Calculated properties

otherwise H-terminated Si(001)-(2×1) with rebonded SB steps, reaction H2O(g) → OH* + H* (dissociative adsorption) at the two atoms of the upper terrace's last dimer (bare Si and bare Si), 4.73 nm² supercell by transition-state theory on HSE06-D3(BJ)//r²SCAN+rVV10 with a ωB97M-V cluster correction (remark: r2SCAN+rVV10 missed its lab check on barriers) => log10 of the number of barrier crossings per second per free site from the gas at 1 Torr, 600 °C 4.8, log10 of the number of barrier crossings per second per free site from the gas at 1 Torr, 800 °C 4.4, log10 of the number of barrier crossings per second per free site from the gas at 1 Torr, 1000 °C 4.1, log10 of the rate constant in s⁻¹ from the adsorbed state at 400 °C 11.3, log10 of the rate constant in s⁻¹ from the adsorbed state at 600 °C 11.5, log10 of the rate constant in s⁻¹ from the adsorbed state at 800 °C 11.7
α-cristobalite SiO2(101) with a single-silanol surface concentration of 4.9 × 10¹⁴ cm⁻², reaction O-H* + Si2Cl6 → O-SiCl3* + SiHCl3 (first ligand exchange; SiCl3 = trichlorosilyl), cell area 1.63 nm² by transition-state theory on HSE06-D3(BJ)//r²SCAN+rVV10 with a CCSD(T) cluster correction (remark: r2SCAN+rVV10 missed its lab check on barriers; a higher saddle may lie on the way) => log10 of the number of barrier crossings per second per free site from the gas at 1 Torr and 100 °C -13.5, log10 of the number of barrier crossings per second per free site from the gas at 1 Torr and 200 °C -10.8, log10 of the number of barrier crossings per second per free site from the gas at 1 Torr and 300 °C -9.0, log10 of the number of barrier crossings per second per free site from the gas at 1 Torr and 400 °C -7.7, log10 of the rate constant (s⁻¹) for reaction from the adsorbed state at 100 °C -9.1, log10 of the rate constant (s⁻¹) for reaction from the adsorbed state at 200 °C -4.6
H-terminated Si(001)-(2×1) except at the reaction site, reaction Si3H8(g) → Si2H5* + SiH3* (dissociative adsorption; Si2H5 goes to the Ge atom and SiH3 to the Si atom) at the two atoms of one dimer (bare Si and bare Ge), 2.36 nm² supercell by transition-state theory on RPBE//r²SCAN+rVV10 (remark: r2SCAN+rVV10 missed its lab check on barriers) => log10 of the number of barrier crossings per second per free site from the gas at 1 Torr, 400 °C -6.9, log10 of the number of barrier crossings per second per free site from the gas at 1 Torr, 600 °C -5.2, log10 of the number of barrier crossings per second per free site from the gas at 1 Torr, 800 °C -4.1, log10 of the number of barrier crossings per second per free site from the gas at 1 Torr, 1000 °C -3.3